Calculated properties

When the (100) face of NbRuAu (Cmcm) (9.2 Å film) is calculated with r²SCAN, the electron work function is 4.12 eV.
When the (10$\bar{1}$1) face of Ru$_{2}$Co$_{5}$ (R$\bar{3}$m) (11.0 Å film) is calculated with PBEsol, the electron work function is 4.77 eV.
We ran r²SCAN on the (10-10) surface of NbV2 (P63/mmc) (13.1 Å film) and found that its electron work function is 4.03 eV.
When the (100) face of HfNbSn (I4/mmm) (4.0 Å film) is calculated with PBEsol, the electron work function is 4.18 eV.
When the (010) face of Hf$_{3}$Rh$_{2}$CuGaAl$_{2}$ (Amm2) (6.2 Å film) is calculated with HSE06, the electron work function is 4.24 eV.
When the (11$\bar{2}$0) face of Ti$_{2}$Co$_{3}$Al$_{2}$ (R3m) (6.9 Å film) is calculated with PBEsol (remark: doubtful: the cells may differ in a second way, such as a distortion that only some of them made, so their differences needn't come from the stated change), the electron work function is 3.69 eV.
When the (001) surface of Ti2Ge (P4/nmm) (14.2 Å film) is calculated with HSE06, the electron work function is 3.69 eV.
We ran r²SCAN on the (111) face of Sc$_{6}$Sn$_{2}$N (Fm$\bar{3}$m) (20.5 Å film) and found that its electron work function is 3.83 eV.
When the (110) face of NbCu$_{2}$Zn$_{3}$ (P4/mmm) (8.0 Å film) is calculated with GAM, the electron work function is 4.16 eV.
When the (001) face of Sr$_{2}$Pd (Pnma) (14.5 Å film) is calculated with LDA, the electron work function is 1.32 eV.
We ran LDA on the (100) surface of YAu2Ga2 (I4/mmm) (7.9 Å film) and found that its electron work function is 4.20 eV.
We ran HISS on the (10$\bar{1}$0) face of La$_{2}$Fe$_{3}$ (P$\bar{3}$m1) (10.5 Å film) (remark: doubtful) and found that its electron work function is 2.99 eV.
We ran r2SCAN+SOC on the (010) face of ordered CdS$_{0.25}$Se$_{0.75}$ (C2/m) (9.8 Å film) and found that its electron work function is 5.05 eV.
We ran r²SCAN on a film, in (100) orientation, of Fe$_{2}$Pd$_{3}$Ni (about 12 Å thick ({112} on the underlying tetragonal axes), with Mn for the outermost Fe) and found that its electron work function is 4.20 eV.
When a film, in (110) orientation, of RhPtPd$_{2}$Ga$_{2}$ (about 7 Å thick (on the ordered crystal's own axes)) is calculated with r²SCAN, the electron work function is 4.74 eV.
When the (010) face of ScIrO$_{4}$ (P2$_{1}$/c) (7.6 Å film) is calculated with r2SCAN+rVV10, the electron work function is 6.19 eV.
We ran HSE06 on the (100) face of Ta$_{2}$Au (Fmmm) (9.1 Å film) and found that its electron work function is 3.89 eV.
We ran PBEsol on the (11$\bar{2}$0) face of InBi (indium bismuthide) (P$\bar{6}$m2) (15.4 Å film) and found that its electron work function is 3.86 eV.
When the (101) face of TaIr (I4$_{1}$/amd) (10.6 Å film) is calculated with r2SCAN+rVV10, the electron work function is 4.95 eV.
We ran HISS+SOC on the (0001) face of Au$_{2}$Ga$_{2}$Sb (P6$_{3}$/mmc) (12.8 Å film) (remark: doubtful) and found that its electron work function is 4.31 eV.
When the (100) surface of TaWMo4 (Cmmm) (6.7 Å film) is calculated with MS-PBEl, the electron work function is 4.62 eV.
When a (110) film of YSi2 (about 8 Å thick, with Sc for the outermost Y) is calculated with PBEsol, the electron work function is 4.03 eV.
When Sb$_{\mathrm{Se}}$ (next to 1 Mo and 2 Ti) in a sheet of Ti$_{2}$ZrMoSe$_{8}$ (1 in 16) is calculated with r2SCAN+D3(BJ)-ATM (remark: doubtful), the electron work function is 5.53 eV.
When the (10$\bar{1}$0) face of Mg$_{2}$RhSi (P6$_{3}$/mmc) (3.6 Å film) is calculated with r2SCAN+SOC, the electron work function is 2.83 eV.